Within GGA-PBEsol, tetragonal ordered Cd₀.₅Zn₀.₅Te (P4̄m2) (-1.2% (110) biaxial strain) (remark: without LO-TO splitting) is found to have a highest zone-center phonon frequency of 175 cm⁻¹. Within SevenNet-l3i5 (machine-learned potential), rhombohedral ZrCdH₆ (R3̄m) (remark: without LO-TO splitting) is found to have a highest zone-center phonon frequency of 1370 cm⁻¹.